At the transition-state theory on r2SCAN+rVV10 level, isolated Mo(ads) on biaxially strained Cu(110) (ε = −1.5%, compressive) (remark: not checked against measurements; the adatom is metastable, as it's lower once it enters or rearranges the surface; functionals disagree on its spin) shows a single-path hopping rate in the most favourable direction at 25 °C of 6.5e+09 s⁻¹, a single-path hopping rate in the most favourable direction at 100 °C of 1.9e+10 s⁻¹ and a single-path hopping rate in the most favourable direction at 250 °C of 6.9e+10 s⁻¹.
According to transition-state theory on r2SCAN+rVV10, a single Cu adatom on a single pseudomorphic layer of Pt on Ru(0001) (remark: not checked against measurements; the added element's arrangement is assumed; only a scale, as the barrier is under 3 kT) has a single-path hopping rate in the most favourable direction at 400 °C of 1.9e+11 s⁻¹.
According to transition-state theory on RPBE with r2SCAN+rVV10's prefactor, a single Cu adatom on two layers of pseudomorphic Nb on Mo(110) (remark: not checked against measurements; the added element's arrangement is assumed) has a single-path hopping rate in the most favourable direction at 25 °C of 2.8e+08 s⁻¹, a single-path hopping rate in the most favourable direction at 100 °C of 1.5e+09 s⁻¹, a single-path hopping rate in the most favourable direction at 250 °C of 1e+10 s⁻¹ and a single-path hopping rate in the most favourable direction at 400 °C of 2.9e+10 s⁻¹.